Simulation summary

monoclinic Ti<sub>2</sub>N<sub>2</sub>O [No. 9]; DFT (PBEsol) (remark: without LO-TO splitting); highest zone-center phonon 823 cm⁻¹
O1-NiO<sub>2</sub> [No. 164], isolated sheet, 4 layers; PBE+D3(BJ); electron affinity 7.09 eV
ZnTe, film with its surfaces parallel to the (10-10) planes, about 11 Å thick, with Se for the outermost Te; DFT (PBEsol); calculated band gap 1.51 eV
rhombohedral LiNaCl<sub>2</sub>(11-20) surface [No. 166], 11.3 Å film; r2SCAN meta-GGA; electron affinity 1.22 eV
orthorhombic Ge<sub>2</sub>N<sub>2</sub>O [No. 36], O<sub>i</sub><sup>0</sup> defect, 30-atom cell; AM05; calculated widest gap near the Fermi level 1.980 eV; calculated gap between filled and empty levels 1.980 eV
rhombohedral BiAgAsI(11-20) surface [No. 160], 10.4 Å film; DFT (PBEsol) (remark: doubtful: it includes the strain energy of another functional's geometry); surface energy 0.22 J/m²
rhombohedral RhTi(11-20) surface [No. 166], 5.9 Å film; AM05; density of states within about 0.2 eV of the Fermi level 1.044 states/eV per atom
tetragonal WIn<sub>2</sub>O<sub>6</sub>(001) surface [No. 136], 9.6 Å film; HSE06 hybrid DFT; electron affinity 2.96 eV